First-principles data

| crystal | system | theory | remark | result |
|---|---|---|---|---|
| a-InGaZnO4 at a low density of 4.75 g/cm³ | Ga atom (bonded to 4 O at 1.80 to 1.93 Å), defect-free, quenched sample 5 | LAK on r²SCAN geometries | such values missed their lab check; a learned potential made the glass; the sign means little, as η is near 1 | gallium-71 quadrupolar coupling C_Q -22.9 MHz |
| amorphous In-Ga-Zn oxide (In:Ga:Zn = 2:2:1) | Ga atom (bonded to 4 O at 1.81 to 1.87 Å) (the higher in coupling of 2 such), defect-free, quenched sample 8 | r²SCAN with semicore states | such values missed their lab check; a learned potential made the glass | gallium-71 quadrupolar coupling C_Q 18.5 MHz |
| amorphous Ga2O3 (a-Ga2O3) | Ga atom (bonded to 4 O; 3.99 Å from the defect) at interstitial H (charge +1; as a hydroxyl; nearest metals Ga at 2.3 Å, Ga at 2.3 Å, Ga at 2.8 Å, Ga at 2.8 Å and Ga at 3.2 Å) | r2SCAN | such values missed their lab check; a learned potential made the glass | gallium-71 quadrupolar coupling C_Q 15.5 MHz; electric-field-gradient (EFG) asymmetry η 0.31 |
| amorphous InGaZnO_x (In/Ga/Zn molar ratio 1/3/2) | Ga atom (bonded to 4 O; 3.29 Å from the defect) at interstitial H (charge +1; as a hydroxyl; nearest metals Ga at 2.3 Å, Zn at 2.4 Å, Ga at 3.3 Å, Zn at 3.3 Å and Zn at 3.4 Å) | r2SCAN | such values missed their lab check; a learned potential made the glass | gallium-71 quadrupolar coupling C_Q -18.4 MHz; electric-field-gradient (EFG) asymmetry η 0.06 |